According to r2SCAN, dufrenoysite Pb2As2S5 has an average Bader charge of Pb of 1.12 e, an average Bader charge of As of 0.86 e and an average Bader charge of S of -0.79 e.

At the r2SCAN level, Li2HfN2 in P-3m1 shows a G of 129 GPa, an elastic modulus of 299 GPa, a Poisson coefficient of 0.16, a mass density of 7.41 g/cm^3, an incompressibility K of 140 GPa and an AU of 0.43.

At the r2SCAN level, Hf2ZnIn in I4/mmm shows a bandgap calculated with spin–orbit coupling (SOC) of 0.00 eV.

At the r2SCAN+rVV10 level, CdCON2H4Cl2 in P-1 shows a stiffness coefficient c24 of -5.1 GPa, a stiffness coefficient c25 of -4.9 GPa, a stiffness coefficient c26 of -3.5 GPa, a stiffness coefficient c34 of -9.6 GPa, a stiffness coefficient c35 of -8.6 GPa and a stiffness coefficient c36 of 4.6 GPa.